| Formula | Symmetry | Functional | Result |
|---|---|---|---|
| trigonal Ni₂Ga₂Pb | P3̄m1, No. 164 | PET-OMat-S (machine-learned potential) | shear modulus (Hill average) 23.47 GPa; Young's modulus (Hill average) 64.91 GPa; elastic constant C11 116.4 GPa; elastic constant C12 83.27 GPa; elastic constant C13 57.80 GPa; elastic constant C33 215.5 GPa |
| orthorhombic Ti₄W₃Al | Pmmm, No. 47 | MACE-MPA-0 (machine-learned potential) | shear modulus (Hill average) 56.07 GPa; Young's modulus (Hill average) 149.4 GPa; Poisson's ratio (Hill average) 0.333; longitudinal speed of sound in a polycrystal 4.729 km/s; transverse speed of sound in a polycrystal 2.369 km/s; elastic Debye temperature 314.0 K |
| cubic Ca₂NiSbO₆ | Fm3̄m, No. 225 | DFT-PBEsol | shear modulus (Hill average) 71.93 GPa; Young's modulus (Hill average) 189.1 GPa; elastic constant C11 325.1 GPa; elastic constant C12 91.88 GPa; elastic constant C44 51.51 GPa; highest zone-centre vibration of the computed cell 767.0 cm⁻¹ |
| monoclinic K₃NaN₄I₂ | Cm, No. 8 | PET-MAD-S 1.6 (machine-learned potential) | shear modulus (Hill average) 6.92 GPa; Young's modulus (Hill average) 17.78 GPa; Poisson's ratio (Hill average) 0.284; longitudinal speed of sound in a polycrystal 2.879 km/s; transverse speed of sound in a polycrystal 1.581 km/s; elastic Debye temperature 174.9 K |
| orthorhombic Mg₅CdTe₃Se₃ | Pmm2, No. 25 | PET-OMat-S (machine-learned potential) | shear modulus (Hill average) 31.86 GPa; Young's modulus (Hill average) 79.30 GPa; highest zone-centre vibration of the computed cell 260.1 cm⁻¹; Poisson's ratio (Hill average) 0.245; longitudinal speed of sound in a polycrystal 4.398 km/s; transverse speed of sound in a polycrystal 2.557 km/s |
| orthorhombic Ti₂N₂O | Cmc2₁, No. 36 | DFT-HSE06 | shear modulus (Hill average) 32.85 GPa; Young's modulus (Hill average) 89.75 GPa; highest zone-centre vibration of the computed cell 900.3 cm⁻¹; Poisson's ratio (Hill average) 0.366; longitudinal speed of sound in a polycrystal 7.370 km/s; transverse speed of sound in a polycrystal 3.386 km/s |
| trigonal Na₃F₂Cl | P3̄m1, No. 164 | PET-MAD-S 1.6 (machine-learned potential) | shear modulus (Hill average) 24.82 GPa; Young's modulus (Hill average) 61.92 GPa; elastic constant C11 72.24 GPa; elastic constant C12 25.57 GPa; elastic constant C13 27.18 GPa; elastic constant C33 63.68 GPa |
| rhombohedral MnFe₂Co | R3̄m, No. 166 | MACE-MPA-0 (machine-learned potential) | shear modulus (Hill average) 47.48 GPa; Young's modulus (Hill average) 127.5 GPa; elastic constant C11 256.8 GPa; elastic constant C12 94.14 GPa; elastic constant C13 50.49 GPa; elastic constant C33 316.8 GPa |
| orthorhombic GaAl₃P₃N | Amm2, No. 38 | MACE-MPA-0 (machine-learned potential) | shear modulus (Hill average) 40.32 GPa; Young's modulus (Hill average) 105.5 GPa; Poisson's ratio (Hill average) 0.308; Vickers hardness (empirical estimate) 6.089 GPa; longitudinal speed of sound in a polycrystal 7.012 km/s; transverse speed of sound in a polycrystal 3.696 km/s |
| rhombohedral Sr₂SbCl | R3̄m, No. 166 | PET-OMat-S (machine-learned potential) | shear modulus (Hill average) 9.06 GPa; Young's modulus (Hill average) 23.79 GPa; elastic constant C11 42.56 GPa; elastic constant C12 18.34 GPa; elastic constant C13 13.19 GPa; elastic constant C33 24.81 GPa |
| Li2BiAsO6 | C2 | SevenNet-0 (machine-learned potential) | shear modulus (Hill average) 29.06 GPa; Young's modulus (Hill average) 77.16 GPa; highest zone-centre vibration of the computed cell 615.9 cm⁻¹; Poisson's ratio (Hill average) 0.328; longitudinal speed of sound in a polycrystal 4.558 km/s; transverse speed of sound in a polycrystal 2.308 km/s |
| tetragonal Sn₂PbSi₅ | P4̄2m, No. 111 | SevenNet-0 (machine-learned potential) | shear modulus (Hill average) 16.85 GPa; Young's modulus (Hill average) 46.01 GPa; elastic constant C11 79.31 GPa; elastic constant C12 48.87 GPa; elastic constant C13 47.26 GPa; elastic constant C33 69.47 GPa |
| monoclinic Li₂LaAlTe₄ | P2/m, No. 10 | DFT-PBEsol | shear modulus (Hill average) 20.55 GPa; Young's modulus (Hill average) 51.68 GPa; Poisson's ratio (Hill average) 0.258; longitudinal speed of sound in a polycrystal 3.452 km/s; transverse speed of sound in a polycrystal 1.972 km/s; elastic Debye temperature 217.2 K |
| monoclinic La₂YFeRu₂Si₆ | C2, No. 5 | PET-OMat-S (machine-learned potential) | shear modulus (Hill average) 37.36 GPa; Young's modulus (Hill average) 101.0 GPa; highest zone-centre vibration of the computed cell 380.4 cm⁻¹; energy of mixing from La2YFe3Si6 and La2YRu3Si6 in the C2/m structure -3.658 meV/atom; Poisson's ratio (Hill average) 0.352; longitudinal speed of sound in a polycrystal 5.256 km/s |
| CoPSe | Pmn21 | MACE-MPA-0 (machine-learned potential) | shear modulus (Hill average) 82.40 GPa; Young's modulus (Hill average) 207.1 GPa; Poisson's ratio (Hill average) 0.257; longitudinal speed of sound in a polycrystal 6.364 km/s; transverse speed of sound in a polycrystal 3.641 km/s; elastic Debye temperature 488.0 K |
| monoclinic Ge₃SiO₈ | C2/m, No. 12 | DFT-r2SCAN | shear modulus (Hill average) 164.2 GPa; Young's modulus (Hill average) 408.0 GPa; Poisson's ratio (Hill average) 0.242; longitudinal speed of sound in a polycrystal 9.134 km/s; transverse speed of sound in a polycrystal 5.326 km/s |